According to DD-PBE0 on HSE06 geometries, Mg on Al's site next to Si on Al's site in theta-Al2O3 (C2/m) (charge -1, spin 1/2, on the Al site with 4 O at a mean 1.77 Å and the Al site with 6 O at a mean 1.93 Å, about C1 symmetry, nucleus: O with 1 Si at 1.77 Å and 3 Al at 1.96 to 2.03 Å, 1.77 Å from the atom with the most spin) (remark: this charge is never the stable one) has a ¹⁷O A_iso of -116 MHz, a ¹⁷O anisotropic HFCC A_aniso (A∥ = A_iso + 2A_aniso) of -10.1 MHz, an oxygen-17 quadrupole coupling constant (QCC) of -2.71 MHz and an integrated spin magnetization in the atom's Voronoi volume of 0.080 electrons.
According to r2SCAN with semicore states, an O atom (bonded to 3 Ga at 1.90 to 1.93 Å) in amorphous Ga2O3 (pristine, quenched model 6) (remark: such values missed their lab check; a learned potential made the glass) has a ¹⁷O quadrupole coupling constant (C_Q) of 4.80 MHz.